{"compound": "monoclinic Ag₈Au₃", "space_group": "C2/m, no. 12", "method": "DFT-r2SCAN", "remark": "metallic, and in good metals electrons carry most of the heat", "K/μ": 3.84, "longitudinal sound velocity vL [km/s]": 3.51, "shear wave velocity [km/s]": 1.54, "mean sound velocity vm [km/s]": 1.74, "Debye temperature [K]": 201, "minimal lattice thermal conductivity (k_min) [W m-1 K-1]": 0.55}
{"compound": "monoclinic Ba₄Mg(CN₂)₄F₂", "space_group": "P2₁/c, no. 14", "method": "DFT-r2SCAN", "K/μ": 2.65, "longitudinal sound velocity vL [km/s]": 4.77, "shear wave velocity [km/s]": 2.39, "mean sound velocity vm [km/s]": 2.68, "Debye temperature [K]": 323, "minimal lattice thermal conductivity (k_min) [W m-1 K-1]": 0.87}